With optB88-vdW//r2SCAN+rVV10, we obtain for an inhibitor layer of benzoic acid (bound by PhCOOH + OH* → C7H5O2* + H2O) on a-SiO2 (4.1 OH/nm²) (1.45 nm² periodic slab model) (remark: r2SCAN+rVV10 missed its lab check on layers' densities and losses; one patch of a glass that a learned potential made; the slab has a lower form) a saturation coverage, until sites run out or further molecules gain over 0.7 eV less than the first of 3.4 molecules per nm².